Calculated properties

Crystal & Symmetry & Method & Remark & Result & expt. \\
\hline
CaGaN & P4/nmm & r2SCAN+rVV10 & - & computed band gap 0.00 eV & - \\
Ba3OTe (110) surface & Pnma & r2SCAN+rVV10 & perhaps lowered by a distortion & specific surface energy 0.37 J/m² & - \\
BeInGaTe4 (102) surface & I-4 & r2SCAN+rVV10 & - & depth of the valence band maximum below the vacuum level in semilocal DFT 5.35 eV; semilocal electron affinity χ = E_vac − EC 4.13 eV & - \\
AgCdInS3 & P21 & r2SCAN & - & minimum anti-site pair energy 0.26 eV & - \\
Ge, doped with 10^20.15 cm⁻³ Ga, grown at 780 °C & - & HSE (25% exact exchange in Si, 33% in Ge) defect energies in mass action & - & log10 of the p-type carrier density in 1/cm³ 20.15; log₁₀ solid solubility (cm⁻³) 20.63; solute supersaturation Δμ -0.328 eV & - \\
YCu2InP2 (0001) surface & P-3m1 & r2SCAN & - & WF 4.38 eV & - \\
Mg3Au (11-22) surface & P63/mmc & r2SCAN & - & WF 3.59 eV & - \\
WO3 & P63cm & r2SCAN+rVV10 & - & E_f -2.31 eV per atom & WO3 (yellow, P21/c): formation enthalpy -840 kJ/mol (298 K) \\
NpBi2 & Cmce & r2SCAN & - & mass per unit volume 11.48 g/cm3; energy relative to competing phases -52 meV per atom; cohesive energy Ec 3.49 eV per atom; total DOS at the Fermi energy 0.38 per eV per atom & - \\
LuZrSb & I4/mmm & r2SCAN & - & mass per unit volume 8.81 g/cm3; energy relative to competing phases 12 meV per atom; cohesive energy Ec 5.03 eV per atom; total DOS at the Fermi energy 0.89 per eV per atom & - \\
La2CoPd & Amm2 & r2SCAN & - & magnetic moment 0.00 μB/atom & - \\
HoRuGa3 & Pm-3m & r2SCAN & - & atomic volume 17.2 Å^3/atom & - \\